Calculated properties

compound  case  theory  remark  0 K thermochemical limit for the reaction [eV]
gas-phase dissociative electron attachment e⁻ + MgH(iPr) → MgH + iPr⁻  -  ωB97M-V//ωB97X-D3(BJ)  not checked against measurements  2.51
gas-phase dissociative ionization e⁻ + EtCp → C7H8 (SMILES CCC1=CC=C[C]1) + H⁺ + 2 e⁻  parent molecule: ethylcyclopentadienyl radical  ωB97M-V//ωB97X-D3(BJ)  not checked against measurements  18.36
reaction OsO2F2(g) + e⁻ → OsOF2⁻(g) + O(g)  -  PBE0-D3(BJ)//ωB97X-D3(BJ)  not checked against measurements  2.37
gas-phase dissociative electron attachment e⁻ + Mo(Me-amd) → Mo + Me-amd⁻  Me-amd: N,N'-dimethylacetamidinato  B2GP-PLYP-D3(BJ)//ωB97X-D3(BJ)  not checked against measurements  1.12
reaction MoCl3I(g) + e⁻ → MoCl3⁻(g) + I(g)  -  CCSD(T)//ωB97X-D3(BJ)  not checked against measurements; a large triples correction  -0.41
the gas-phase dissociative electron attachment e⁻ + HfCl2(OtBu) → HfCl(OtBu)⁻ + Cl  -  r2SCAN-D4//ωB97X-D3(BJ)  not checked against measurements  4.66
process SiFCl2Br(g) + e⁻ → SiCl2Br(g) + F⁺(g) + 2e⁻  -  ωB97M-V//ωB97X-D3(BJ)  not checked against measurements  23.99
the gas-phase ion-pair formation e⁻ + ReI → Re⁺ + I⁻ + e⁻  -  CCSD(T)//ωB97X-D3(BJ)  not checked against measurements; a ground state's spin is unsure  6.66
gas-phase dissociative electron attachment e⁻ + WF5(OtBu) → WF5⁻ + OtBu  -  PBE0-D3(BJ)//ωB97X-D3(BJ)  not checked against measurements  1.78
gas-phase dissociative ionization e⁻ + Ru(CO)3(thf) → Ru(CO)2(thf)⁺ + CO + 2 e⁻  thf: tetrahydrofuran  r2SCAN-D4//ωB97X-D3(BJ)  not checked against measurements  8.37
gas-phase DEA reaction PdF4 + e⁻ → PdF3 + F⁻  -  CCSD(T)//ωB97X-D3(BJ)  not checked against measurements  -1.88
gas-phase dissociative electron attachment e⁻ + Si(OMe)3(OAc) → Si(OMe)2(OAc)⁻ (rearranged) + OCH3  -  B2GP-PLYP-D3(BJ)//ωB97X-D3(BJ)  not checked against measurements  3.51